According to RPBE//r²SCAN+rVV10, the etch step (*Si)GeHF2 → *SiF + GeHF(g) (GeHF leaving) on Si(111) capped by a monolayer of H, one on each topmost Si (surface area of 1.15 nm² per cell) (remark: r2SCAN+rVV10 missed its lab check on barriers) has an activation barrier of 1.22 eV.
At the RPBE//r²SCAN+rVV10 level, the reaction O-H* + O-AlMeCl* → (O)2AlCl* + CH4 (later ligand exchange; following O-H* + AlMe2Cl → O-AlMeCl* + CH4; the grafted Al is bonded to one O and one OH of the surface) on amorphous SiO2 with an areal OH density of 4.1 groups/nm² (A = 1.45 nm² per surface cell) (remark: r2SCAN+rVV10 missed its lab check on barriers; one patch of a glass that a learned potential made) shows an activation barrier of 1.29 eV and a backward barrier from the adsorbed products of 1.48 eV.